optB88-vdW gives sulfur replacing oxygen (SO) (site 1 of 3) in CaSeO4 (calcium selenate) (space group Cmce, #64) (1 in 16) (remark: doubtful: it includes the strain energy of another functional's geometry) a substitution energy of 2.4 eV.
optPBE-vdW predicts that Pb substituting for Ga (4-fold site) in Ba2Au4ZnGa3 (space group C222) (1 in 9) (remark: doubtful: it includes the strain energy of another functional's geometry) has a substitution energy of 0.3 eV.